Calculated properties

HSE06 on r2SCAN geometries run on low-density a-InGaZnO₄ model with ρ = 5.24 g·cm⁻³, O atom (bonded to 2 Ga and 1 Zn at 1.79 to 1.91 Å), defect-free, quenched sample 3 (remark: such values missed their lab check; a learned potential made the glass) finished: quadrupole coupling C_Q of ¹⁷O = 3.79 MHz
GGA-PBEsol run on wurtzite GaN (P63mc), B on Ga's site next to a vacancy of Ga, in the lowest form on its migration path (remark: a rival form or path lies close; not checked against measurements) finished: lowest principal value of the elastic dipole (positive if it expands the crystal) (charge -3, Fermi level at the valence band top) = -16.0 eV, middle principal value of the elastic dipole (positive if it expands the crystal) (charge -3, Fermi level at the valence band top) = -9.1 eV, highest principal value of the elastic dipole (positive if it expands the crystal) (charge -3, Fermi level at the valence band top) = -7.5 eV
r2SCAN-D4//ωB97X-D3(BJ) run on the gas-phase ligand exchange SiCl(CH3)3 + SiH2Cl2 → SiCl2(CH3)2 + SiH2ClCH3 (remark: not checked against measurements) finished: activation enthalpy at 298 K (from separated reactants, singlet path) = 227.1 kJ/mol
CCSD(T)//ωB97X-D3(BJ) run on gas-phase reaction e + OsO₂F₂ → OsOF₂ + O⁺ + 2e (remark: not checked against measurements; some of this molecule's thresholds have a large triples correction) finished: thermochemical threshold energy at 0 K = 18.18 eV
optB88-vdW//r2SCAN+rVV10 run on amorphous SiO₂ film surface with an areal OH density of 4.1/nm², reaction FC6H4NH2 → C6H5FN* + H* (by N-H scission, opening one of the surface's Si-O bonds), 1.45 nm² cell (remark: r2SCAN+rVV10 missed its lab check on barriers; one patch of a glass that a learned potential made; the slab has a lower form) finished: activation barrier (from the adsorbed state) = 1.83 eV, transition-state energy (relative to the separated reactants) = 0.49 eV
r2SCAN+rVV10 run on Cu2O(100) with 5.6 bridging OH per nm² (a model of copper's native oxide), inhibitor layer of butylphosphonic acid (bound by BuPO3H2 + OH* → PC4H10O3* + H2O), 1.43 nm² cell, 0.7 molecules per nm² finished: fraction of the surface covered by the molecules' van der Waals spheres = 0.28, diameter of the widest opening = 8.8 Å, mean height of the molecules' top atoms above the surface = 3.4 Å
transition-state theory on optB88-vdW//r2SCAN+rVV10 run on OH-covered wurtzite CoO(0001) (5.7 bridging OH/nm²) as a model for the native oxide on Co, HfCl4 adsorbed on a full inhibitor layer of acetic acid (bound by AcOH + OH* → C2H3O2* + H2O; 5.7 per nm²), 1.40 nm² cell, gas at 10 Pa (remark: not checked against measurements; this method nearly closes the oxide's gap; with estimated vibrations) finished: log10 of the equilibrium fractional coverage by the intact molecule, ignoring reactions (250 °C) = -9.3
LC-ωPBE-D3(BJ)/SMD//B3LYP-D4 with no outer waters run on aqueous conversion of [In(C6H4O2)2(H2O)2]⁻ (octahedral, singlet, ligand bound by 4 phenolic O) to [In(C6H4O2)(C6H5O2)(OH)(H2O)2]⁻ (octahedral, singlet, ligand bound by 3 phenolic O, protonated at phenolic O), balanced by liquid water; ligand, in any protonation state: catecholate (remark: not checked against measurements) finished: standard Gibbs energy change at 25 °C = 23.1 kJ/mol
r2SCAN + Boltzmann transport with a constant relaxation time run on Pt₅Bi₈I₃ (C2/m), r2SCAN structure, axes b < c < a (remark: this method missed its lab check on Hall coefficients for a constant mean free path; without dispersion, so weakly bound layers or chains may lie too far apart; so anisotropic that a polycrystal's value can lie far from the mean) finished: ordinary weak-field Hall coefficient at 295 K (negative if electron-like) (averaged over directions) = 10.6 ×10⁻¹⁰ m³/C
HSE run on monoclinic ZrO2 (P21/c), S on O's site, on the O site with 3 Zr neighbours at a mean 2.09 Å, net spin 0 μB at charge +6 and 1 μB at charge +5, in a metastable form at charge +6 (remark: it has rearranged away from the named sites; one charge is never the lowest (negative U); an unsure charge correction; one vibration describes it poorly; such values missed their lab check) finished: Huang Rhys factor (charge +6, from the geometry of charge +5) = 79, effective phonon energy (charge +6, along the +6/+5 configuration coordinate) = 38 meV, Huang Rhys factor (charge +5, from the geometry of charge +6) = 51, effective phonon energy (charge +5, along the +6/+5 configuration coordinate) = 41 meV
r²SCAN run on amorphous mixed oxide of indium, gallium and zinc in the atomic proportions 5:1:3, O atom (bonded to 2 In, 1 Ga and 1 Zn at 1.85 to 2.37 Å), defect-free, quenched sample 1 (remark: such values missed their lab check; a learned potential made the glass; the sign means little, as η is near 1) finished: quadrupole coupling C_Q of ¹⁷O = -1.11 MHz, field-gradient asymmetry η = 0.90
harmonic transition-state theory on rev-vdW-DF2 run on the reaction RhH(PF3)* → RhH* + PF3* on Rh(111) (remark: this method missed its lab check on barriers; a ligand is bound by another atom than usual) finished: log10 of the forward rate constant in s⁻¹ (200 °C) = 11.6, log10 of the forward rate constant in s⁻¹ (300 °C) = 11.8, log10 of the forward rate constant in s⁻¹ (400 °C) = 12.0